DFT results

crystal & case & functional & log10 of the equilibrium fractional coverage by the intact molecule at 250 °C, ignoring reactions \\
\hline
bare Mo(110) slab & 3-hexyne adsorbed, supercell area 1.12 nm², p_gas = 10 Pa & transition-state theory on r2SCAN+rVV10 & 0.0 \\